DFT results

## CdGaSbSe (space group R3m), using the CdGaSbS cell parameters
DFT-PBEsol results
nearest-neighbor distance averaged over all atoms: 2.506 angstrom
mean Se-site bond distance (CN = 4): 2.565 angstrom

## RuIr2 (space group Cmcm), using the RuCu2 cell parameters
DFT (r2SCAN) results
nearest-neighbor distance averaged over all atoms: 2.574 angstrom
mean Ir-site bond distance (CN = 12): 2.600 angstrom

## TaNb2Mo5 (space group I4/mmm), -1.5% biaxial strain in the (001) plane, other dimensions held
DFT (r2SCAN) results
nearest-neighbor distance averaged over all atoms: 2.739 angstrom
shortest center-to-vertex distance in the Ta coordination polyhedron: 2.736 angstrom
distance from Ta to its farthest first-shell neighbor: 2.736 angstrom

## Ba3CdO4 (space group Cmmm), on the lattice of Ba3SrO4
DFT (r2SCAN) results
nearest-neighbor distance averaged over all atoms: 2.664 angstrom
mean Cd-site bond distance (CN = 6): 2.659 angstrom

## PbSnSSe (space group R3m), +1.6% uniaxial strain along [1-100], other dimensions held
DFT (r2SCAN) results
nearest-neighbor distance averaged over all atoms: 2.866 angstrom
shortest center-to-vertex distance in the S coordination polyhedron: 2.822 angstrom
distance from S to its farthest first-shell neighbor: 3.209 angstrom

## CN (space group Pnnm), +1% uniaxial strain along [010], other dimensions held
hybrid DFT (HSE06) results
nearest-neighbor distance averaged over all atoms: 1.424 angstrom
shortest center-to-vertex distance in the C coordination polyhedron: 1.424 angstrom
distance from C to its farthest first-shell neighbor: 1.595 angstrom

## MgAcSiBr (space group R-3m), on the lattice of MgAcGeBr
r2SCAN+D3(BJ) results
nearest-neighbor distance averaged over all atoms: 2.958 angstrom
mean Si-site bond distance (CN = 7): 2.925 angstrom

## V6PtCd (space group Pm-3), using the V6PtIn cell parameters
DFT (r2SCAN) results
nearest-neighbor distance averaged over all atoms: 2.435 angstrom
mean Cd-site bond distance (CN = 12): 2.735 angstrom

## ordered In0.5Ga0.5Se (space group Pmn2_1), using the InGaS2 cell parameters
DFT-PBEsol results
nearest-neighbor distance averaged over all atoms: 2.488 angstrom
mean Se-site bond distance (CN = 3): 2.545 angstrom

## ordered Mg0.5Cd0.25Zn0.25Te (space group P-4m2), +3% biaxial strain parallel to (110), zero out-of-plane strain
DFT (r2SCAN) results
nearest-neighbor distance averaged over all atoms: 2.810 angstrom
shortest center-to-vertex distance in the Mg coordination polyhedron: 2.844 angstrom
distance from Mg to its farthest first-shell neighbor: 2.851 angstrom

## RbLiGeF6 (space group P312), +1.2% shear strain between [0001] and [1-100]
DFT (r2SCAN) results
nearest-neighbor distance averaged over all atoms: 1.937 angstrom
shortest center-to-vertex distance in the Li coordination polyhedron: 2.029 angstrom
distance from Li to its farthest first-shell neighbor: 2.031 angstrom

## ordered MgIn1.5Al0.5O4 (space group R-3m), using the Cd2In3AlO8 cell parameters
DFT (r2SCAN) results
nearest-neighbor distance averaged over all atoms: 2.050 angstrom
mean Mg-site bond distance (CN = 4): 2.111 angstrom

## Cu2HgSnSe3Te (space group Cm), -1.5% biaxial strain parallel to (010), zero out-of-plane strain
DFT (r2SCAN) results
nearest-neighbor distance averaged over all atoms: 2.470 angstrom
shortest center-to-vertex distance in the Se coordination polyhedron: 2.385 angstrom
distance from Se to its farthest first-shell neighbor: 2.680 angstrom

## B4PAs2Sb (space group Pmm2), +1% biaxial strain parallel to (100), zero out-of-plane strain
DFT (r2SCAN) results
nearest-neighbor distance averaged over all atoms: 2.083 angstrom
shortest center-to-vertex distance in the P coordination polyhedron: 2.033 angstrom
distance from P to its farthest first-shell neighbor: 2.035 angstrom

## Y4Al2O (space group I4/mmm), using the Y4In2O cell parameters
DFT-PBEsol results
nearest-neighbor distance averaged over all atoms: 2.668 angstrom
mean Al-site bond distance (CN = 9): 3.222 angstrom

## Nb4AuZnC2 (space group P-6m2), using the Nb4AuAlC2 cell parameters
DFT (r2SCAN) results
nearest-neighbor distance averaged over all atoms: 2.356 angstrom
mean Zn-site bond distance (CN = 12): 3.008 angstrom

## Ti2SbP (space group P63/mmc), on the lattice of Zr2SbP
DFT (r2SCAN) results
nearest-neighbor distance averaged over all atoms: 2.682 angstrom
mean Ti-site bond distance (CN = 3): 2.576 angstrom

## Ba2IrO4 (space group I4/mmm), +1.2% shear, axes [100] and [001]
DFT (r2SCAN) results
nearest-neighbor distance averaged over all atoms: 2.214 angstrom
shortest center-to-vertex distance in the O coordination polyhedron: 2.005 angstrom
distance from O to its farthest first-shell neighbor: 2.060 angstrom

## Cd3Pt4Hg (space group I4/mmm), on the lattice of Cd3Pt4Zn
DFT (r2SCAN) results
nearest-neighbor distance averaged over all atoms: 2.802 angstrom
mean Hg-site bond distance (CN = 12): 2.860 angstrom

## Al4N3P (space group P3m1), on the lattice of Ga4N3P
DFT (r2SCAN) results
nearest-neighbor distance averaged over all atoms: 1.981 angstrom
average distance from the Al site to its first coordination shell: 1.988 angstrom

## Lu2C3N6 (space group R-3c), uniaxial [1-100] strain of +1.6%, laterally clamped
DFT (r2SCAN) results
nearest-neighbor distance averaged over all atoms: 1.416 angstrom
shortest center-to-vertex distance in the N coordination polyhedron: 1.222 angstrom
distance from N to its farthest first-shell neighbor: 1.223 angstrom

## CsZn2BO3Cl2 (space group R32), -1.5% biaxial strain parallel to (0001), zero out-of-plane strain
hybrid DFT (HSE06) results
nearest-neighbor distance averaged over all atoms: 1.919 angstrom
shortest center-to-vertex distance in the Cs coordination polyhedron: 3.395 angstrom
distance from Cs to its farthest first-shell neighbor: 3.395 angstrom

## Al2S3 (space group Imm2), using the Al2Se3 cell parameters
DFT (r2SCAN) results
nearest-neighbor distance averaged over all atoms: 2.247 angstrom
average distance from the S site to its first coordination shell: 2.300 angstrom

## BeAu2SiTe4 (space group I-4), using the BeAg2SiTe4 cell parameters
DFT (r2SCAN) results
nearest-neighbor distance averaged over all atoms: 2.561 angstrom
mean Au-site bond distance (CN = 4): 2.757 angstrom

## ordered In0.125Ga0.875Se0.75S0.25 (space group P3m1), uniaxial [11-20] strain of +2%, laterally clamped
r2SCAN+D3(BJ) results
nearest-neighbor distance averaged over all atoms: 2.448 angstrom
shortest center-to-vertex distance in the Ga coordination polyhedron: 2.376 angstrom
distance from Ga to its farthest first-shell neighbor: 2.610 angstrom

## Nb2TiMo (space group Cmm2), using the Nb2WMo cell parameters
DFT (r2SCAN) results
nearest-neighbor distance averaged over all atoms: 2.719 angstrom
mean Ti-site bond distance (CN = 14): 2.962 angstrom

## ordered MgSe0.5Te0.5 (space group R-3m), -2.4% biaxial strain parallel to (0001), zero out-of-plane strain
DFT (r2SCAN) results
nearest-neighbor distance averaged over all atoms: 2.778 angstrom
shortest center-to-vertex distance in the Mg coordination polyhedron: 2.745 angstrom
distance from Mg to its farthest first-shell neighbor: 2.878 angstrom

## half-Heusler HfPtGe (space group F-43m), uniaxial [001] strain of +3.6%, laterally clamped
DFT (r2SCAN) results
nearest-neighbor distance averaged over all atoms: 2.690 angstrom
shortest center-to-vertex distance in the Pt coordination polyhedron: 2.690 angstrom
distance from Pt to its farthest first-shell neighbor: 2.690 angstrom

## Hf2Pb (space group Cmcm), on the lattice of Ti2Pb
DFT (r2SCAN) results
nearest-neighbor distance averaged over all atoms: 2.902 angstrom
average distance from the Hf site to its first coordination shell: 3.050 angstrom

## Ti3NiPd2Ge3 (space group Amm2), uniaxial [100] strain of +4.5%, laterally clamped
DFT (r2SCAN) results
nearest-neighbor distance averaged over all atoms: 2.505 angstrom
shortest center-to-vertex distance in the Pd coordination polyhedron: 2.490 angstrom
distance from Pd to its farthest first-shell neighbor: 3.111 angstrom

## ZrPtS2Se2 (space group P3m1), using the TiPtS2Se2 cell parameters
r2SCAN+D3(BJ) results
nearest-neighbor distance averaged over all atoms: 2.493 angstrom
mean Zr-site bond distance (CN = 6): 2.589 angstrom

## ordered CdPbS0.5Te1.5 (space group P3m1), using the Cd2Hg2STe3 cell parameters
DFT (r2SCAN) results
nearest-neighbor distance averaged over all atoms: 2.727 angstrom
mean Pb-site bond distance (CN = 4): 2.876 angstrom